How well do first-principles methods describe Rb2Fe(SO4)2·6H2O Tutton salt?

Density: calculated: r²SCAN+U 2.54 g/cm³ | lab: 2.516 g/cm³